Simulation summary

According to HSE06 hybrid DFT, a complex of a native nitrogen interstitial and hydrogen in an interstitial position in wurtzite GaN (net spin 0 μB at charge +2 and 1 μB at charge +1) (remark: the pair isn't bound at some charges) has a mass-weighted atomic displacement between the relaxed +2 and +1 charge states of 2.53 amu^½ Å and a peak atomic displacement for the +2/+1 charge-state pair of 0.22 Å.
According to HSE06 hybrid DFT, As on Si's site next to As on Si's site in diamond cubic Si (Fd-3m) (net spin 1 μB at charge +1 and 0 μB at charge 0) (remark: it has rearranged away from the named sites; the pair isn't bound at some charges) has a mass-weighted atomic displacement between the relaxed +1 and 0 charge states of 8.19 amu^½ Å and a peak atomic displacement for the +1/0 charge-state pair of 0.88 Å.
According to HSE06 hybrid DFT, a substitutional nitrogen impurity at the oxygen site in ordered Hf0.5Zr0.5O2 (Pc) (on the O site with 2 Hf + 1 Zr neighbours at a mean 2.11 Å, net spin 1 μB at charge +2 and 0 μB at charge +1, in a metastable form at charge +1) has a mass-weighted atomic displacement between the relaxed +2 and +1 charge states of 2.65 amu^½ Å and a peak atomic displacement for the +2/+1 charge-state pair of 0.22 Å.
At the DD-r2SCAN level, a complex of a carbon vacancy and a substitutional aluminum impurity at the silicon site in 4H-SiC (on the hexagonal site of C and the quasi-cubic site of Si, net spin 1 μB at charge 0 and 0 μB at charge -1) (remark: the spin is unsure) shows a mass-weighted atomic displacement between the relaxed 0 and -1 charge states of 1.70 amu^½ Å and a peak atomic displacement for the 0/-1 charge-state pair of 0.16 Å.
According to HSE06 hybrid DFT, Ti on Hf's site next to interstitial Li in monoclinic HfO2 (P21/c) (net spin 0 μB at charge +1 and 1 μB at charge 0) has a mass-weighted atomic displacement between the relaxed +1 and 0 charge states of 2.31 amu^½ Å and a peak atomic displacement for the +1/0 charge-state pair of 0.15 Å.
According to HSE06 hybrid DFT, a complex of a substitutional tin impurity at the silicon site and a substitutional sulfur impurity at the oxygen site in quartz (SiO2) (P3_221) (net spin 1 μB at charge +1 and 0 μB at charge 0) has a mass-weighted atomic displacement between the relaxed +1 and 0 charge states of 4.24 amu^½ Å and a peak atomic displacement for the +1/0 charge-state pair of 0.30 Å.
According to DD-r2SCAN, a substitutional carbon impurity at the oxygen site in wurtzite ZnO (net spin 1 μB at charge +3 and 0 μB at charge +2, in a metastable form at charge +3) (remark: one charge is never the lowest (negative U)) has a mass-weighted atomic displacement between the relaxed +3 and +2 charge states of 6.26 amu^½ Å and a peak atomic displacement for the +3/+2 charge-state pair of 0.37 Å.
At the DD-r2SCAN level, a complex of hydrogen in an interstitial position and a substitutional titanium impurity at the silicon site in β-Si3N4 (net spin 0 μB at charge -1 and 1 μB at charge -2) shows a mass-weighted atomic displacement between the relaxed -1 and -2 charge states of 1.16 amu^½ Å and a peak atomic displacement for the -1/-2 charge-state pair of 0.11 Å.